| compound | space group | theory | V/N [Å3/atom] |
|---|---|---|---|
| tetragonal Ni4Cu4Zn | #139 | DFT (r2SCAN) | 11.1 |